DFT results

At the DFT-r2SCAN level, cleavage fracture on a (100) plane decorated with Mn_Mo substitutional defects in molybdenum (Mo) (No. 229) (2.52 Mn atoms/nm² (1 per 4 primitive surface cells), charge-neutral supercell, cleaved between atomic layers 1.58 Å apart) (remark: r2SCAN probably overstates the clean faces' magnetism) shows a traction (at a rigid opening of 0.25 Å) of 28.3 GPa, a traction (at a rigid opening of 0.45 Å) of 38.0 GPa, a traction (at a rigid opening of 0.65 Å) of 40.2 GPa, a traction (at a rigid opening of 0.9 Å) of 37.2 GPa, a traction (at a rigid opening of 1.4 Å) of 25.6 GPa and a traction (at a rigid opening of 2.2 Å) of 11.9 GPa.